First-principles data

| Formula | Symmetry | Method | Result |
|---|---|---|---|
| Cu2SrZn4 | I4/mmm | r2SCAN meta-GGA | real part of the relative permittivity at 633 nm -2.9; imaginary dielectric function ε_2(633 nm) 15 |
| Bi2GePd8 | Immm | r2SCAN meta-GGA | bare intraband plasma frequency ħω_p 4.52 eV; lowest bare plasma energy over all polarisations 3.58 eV; energy of the lowest-lying plasmon 12.40 eV; plasmonic figure of merit −ε′/ε″ at 633 nm 0.33; solar absorptance at zero transmittance 39 %; luminous transmittance of a 10 nm thick film 30 % |
| Cu2Ni2Zn3 | Cmmm | r2SCAN meta-GGA | plasma energy 6.30 eV; root-mean-square Fermi velocity 7.48 ×10⁵ m/s; ρ_0λ product 9.67 ×10⁻¹⁶ Ω m²; lowest free-carrier plasma energy 5.34 eV; ħω_p (max) 7.36 eV; ρλ product along the best axis 7.68 ×10⁻¹⁶ Ω m² |
| Sc4PNS2 | P2/m | r2SCAN meta-GGA | mean imaginary part of the interband dielectric function from 800 to 2500 nm 12 |